Calculated properties

crystal & symmetry & method & remark & directional harmonic mean hole mass ⟨1/mh*⟩⁻¹ [m₀] \\
\hline
HfH₂SeS & C2/m, #12 & r²SCAN+D3(BJ) & doubtful & 0.312 \\